Computed values

formula & symmetry & case & functional & remark & magnetization M [Bohr magnetons per atom] \\
\hline
CoCu₃Al₄(110) & P4/mmm & 6.2 Å slab & GGA-PBEsol & - & 0.00 \\
TiVO4 & - & (110) film, about 14 Å thick ({112} on the underlying tetragonal axes), with S for the outermost O & HSE06 hybrid DFT & - & 0.17 \\
PtNi₄Cu₄(100) & I4/mmm & 3.8 Å slab & r2SCAN meta-GGA & - & 0.45 \\
ZrNbMn2 & Fm-3m & (110) surface, 6.5 Å film & GGA-PBEsol & - & 0.63 \\
FeCoPt₄Ni₄(110) & P4mm & 5.6 Å slab & HISS & doubtful: the cells may be in different spin or electronic states, so their differences needn't come from the stated change & 1.13 \\
Ba₂SrFeO₆(100) & I4/m & 5.9 Å slab & HSEsol & - & 0.20 \\
TaCrN & P31m & (10-10) surface, 4.4 Å film & r2SCAN meta-GGA & - & 0.87 \\
BaRhCu₂ & - & (112̄0)-oriented film, approximately 8 Å thick, indexed in the ordered unit cell, with Ni on the outermost Cu sites & DFT-LDA & - & 0.04 \\
V₄FeGe₃(101) & I4/mcm & 8.5 Å slab & GGA-PBEsol & - & 0.25 \\
MgFe₄Sn₆(100) & I4̄2m & 9.8 Å slab & r2SCAN+rVV10 & - & 0.90 \\
CoPdNi2 & P3m1 & (11-20) surface, 5.1 Å film & r2SCAN meta-GGA & - & 0.99 \\
Ni3Pt4In & Pmmm & - & GGA-PBEsol & - & 0.34 \\
Ti4Ag5Au & Amm2 & - & GGA-PBEsol & - & 0.21 \\
RhNiCuZn(110) & F4̄3m & 6.1 Å slab & vdW-DF-cx & doubtful: the smearing may have much effect on the result & 0.02 \\
CoIrAl₂O₈ & Immm & - & LDA+U & - & 0.07 \\
PdNiCu₂(112̄0) & R3̄m & 6.5 Å slab & AM05 & - & 0.07 \\